Calculated properties

AlC$_{2}$LiN$_{4}$ (C2/m, no. 12) by r2SCAN+rVV10 => volumetric mass density 2.45 g/cc, energy relative to the most stable decomposition products 33 meV per atom, cohesion energy 5.66 eV per atom
NiPSr (P6$_{3}$/mmc, no. 194) by r²SCAN => volumetric mass density 4.95 g/cc, energy relative to the most stable decomposition products 53 meV per atom, cohesion energy 4.23 eV per atom, density of states at the Fermi energy 0.68 per eV per atom
RbBe2F5 (C2) by r²SCAN => volumetric mass density 2.77 g/cc
Au$_{3}$NbTe$_{4}$ (Fmm2, no. 42) by r²SCAN => volumetric mass density 8.24 g/cc, energy relative to the most stable decomposition products 76 meV per atom, cohesion energy 3.45 eV per atom
Ag$_{3}$As$_{2}$K$_{3}$ (R$\bar{3}$m, no. 166) by r2SCAN+rVV10 => volumetric mass density 4.56 g/cc, energy relative to the most stable decomposition products -31 meV per atom, cohesion energy 2.72 eV per atom
La$_{7}$Mo$_{7}$O$_{30}$ (R$\bar{3}$, no. 148) by r2SCAN+U => volumetric mass density 6.09 g/cc, energy relative to the most stable decomposition products 1 meV per atom
Hg$_{2}$In$_{2}$Li (I4/mmm, no. 139), no spin by r²SCAN => volumetric mass density 9.09 g/cc, cohesion energy 1.59 eV per atom, density of states at the Fermi energy 0.317 per eV per atom
B$_{2}$Os$_{3}$Tm (P6/mmm, no. 191) by r²SCAN => volumetric mass density 16.03 g/cc, energy relative to the most stable decomposition products 72 meV per atom, density of states at the Fermi energy 0.46 per eV per atom
Li2WO4 (Pnma) by r²SCAN => volumetric mass density 5.25 g/cc, energy relative to the most stable decomposition products 82 meV per atom, cohesion energy 5.55 eV per atom
Li3Be2I7 (C2/m) by r²SCAN => volumetric mass density 3.79 g/cc, energy relative to the most stable decomposition products 56 meV per atom, cohesion energy 2.73 eV per atom
Ga$_{2}$Ir$_{2}$La (I4/mmm, no. 139) by PBE => volumetric mass density 11.50 g/cc, energy relative to the most stable decomposition products -21 meV per atom, cohesion energy 5.54 eV per atom, density of states at the Fermi energy 0.46 per eV per atom
La$_{2}$TeTl$_{2}$ (P6$_{3}$/mmc, no. 194) by r2SCAN+rVV10 => volumetric mass density 8.32 g/cc, cohesion energy 4.17 eV per atom, density of states at the Fermi energy 0.08 per eV per atom
AsBe (I4$_{1}$/amd, no. 141) by r²SCAN => volumetric mass density 4.28 g/cc, energy relative to the most stable decomposition products 11 meV per atom, cohesion energy 3.52 eV per atom
ordered LiI$_{0.5}$Br$_{0.5}$ (I$\bar{4}$2d, no. 122) by r²SCAN => volumetric mass density 3.18 g/cc, energy relative to the most stable decomposition products 8 meV per atom, cohesion energy 2.99 eV per atom
BC$_{5}$La$_{4}$ (P2/m, no. 10) by r²SCAN => volumetric mass density 6.08 g/cc, cohesion energy 6.35 eV per atom, density of states at the Fermi energy 0.35 per eV per atom
Al$_{15}$Er$_{4}$Y (R$\bar{3}$m, no. 166) by r²SCAN => volumetric mass density 5.14 g/cc, energy relative to the most stable decomposition products 2 meV per atom, density of states at the Fermi energy 0.28 per eV per atom
F$_{5}$LiTl$_{4}$ (I4/m, no. 87) by r²SCAN => volumetric mass density 8.38 g/cc, energy relative to the most stable decomposition products 11 meV per atom, cohesion energy 3.56 eV per atom
ordered K$_{0.75}$Li$_{0.25}$I (R3m, no. 160) by r2SCAN+rVV10 => volumetric mass density 3.13 g/cc, energy relative to the most stable decomposition products 36 meV per atom, cohesion energy 2.85 eV per atom
BaHISe (P6$_{3}$mc, no. 186) by r2SCAN+rVV10 => volumetric mass density 4.11 g/cc, energy relative to the most stable decomposition products 42 meV per atom, cohesion energy 3.54 eV per atom
BaBi$_{2}$Po$_{7}$ (R$\bar{3}$m, no. 166) by r2SCAN+rVV10 => volumetric mass density 8.68 g/cc, cohesion energy 2.83 eV per atom
SrZnGeO4 (I-4) by r²SCAN => volumetric mass density 4.78 g/cc, energy relative to the most stable decomposition products 56 meV per atom, cohesion energy 4.87 eV per atom
α-zinc pyrovanadate (C2/c, no. 15) by r²SCAN => volumetric mass density 3.95 g/cc, energy relative to the most stable decomposition products -20 meV per atom, cohesion energy 5.17 eV per atom
N$_{2}$SnSr (R$\bar{3}$m, no. 166) by r2SCAN+rVV10 => volumetric mass density 6.80 g/cc, energy relative to the most stable decomposition products 55 meV per atom, cohesion energy 4.26 eV per atom
ilmenite-type calcium metaplumbate by r²SCAN => volumetric mass density 6.78 g/cc, energy relative to the most stable decomposition products -20 meV per atom, cohesion energy 4.65 eV per atom
AuRhTh$_{2}$ (P$\bar{6}$m2, no. 187) by r²SCAN => volumetric mass density 11.94 g/cc, energy relative to the most stable decomposition products 139 meV per atom, cohesion energy 5.89 eV per atom, density of states at the Fermi energy 0.63 per eV per atom
Ba$_{2}$CaP$_{2}$ (Ibam, no. 72) by r²SCAN => volumetric mass density 3.72 g/cc, energy relative to the most stable decomposition products 23 meV per atom, cohesion energy 3.86 eV per atom
Ga$_{6}$Mg$_{11}$Na$_{2}$ (R$\bar{3}$m, no. 166) by r²SCAN => volumetric mass density 2.98 g/cc, energy relative to the most stable decomposition products 94 meV per atom, cohesion energy 2.05 eV per atom, density of states at the Fermi energy 0.38 per eV per atom
ZnSeO$_{3}$ (zinc selenite) (P2$_{1}$/c, no. 14) by r²SCAN => volumetric mass density 4.75 g/cc, energy relative to the most stable decomposition products 6 meV per atom, cohesion energy 3.69 eV per atom; vs expt.: ZnSeO3 (β): density 4.71 g/cm³
TcTi$_{3}$ (Immm, no. 71) by r²SCAN => volumetric mass density 6.23 g/cc, cohesion energy 5.40 eV per atom, density of states at the Fermi energy 1.03 per eV per atom
LaNi$_{2}$Rh$_{2}$Sn (Cmmm, no. 65) by r²SCAN => volumetric mass density 9.36 g/cc, energy relative to the most stable decomposition products 38 meV per atom, cohesion energy 5.06 eV per atom, density of states at the Fermi energy 0.62 per eV per atom
SnP2Se6 (R3) by r2SCAN+rVV10 => volumetric mass density 4.64 g/cc, cohesion energy 3.21 eV per atom
Bi$_{2}$O$_{5}$Te (Cmc2$_{1}$, no. 36) by r2SCAN+rVV10 => volumetric mass density 8.37 g/cc, energy relative to the most stable decomposition products 29 meV per atom, cohesion energy 4.03 eV per atom; vs expt.: Bi2O5Te (smirnite, Aem2): density 7.78 g/cm³ (specific gravity)